First-principles data

dissociation of adsorbed Ni(CO)3 into adsorbed Ni(CO)2 and CO on the Al-terminated NiAl(100) surface; rev-vdW-DF2; d(Ni–C) at the transition state for the bond being cleaved 2.12 Å; ν_imag of the transition state (magnitude, slab frozen) 88 cm-1; total net Bader charge of the adsorbed species in the TS geometry -1.77 e; zero-point energy correction to the forward activation energy -0.01 eV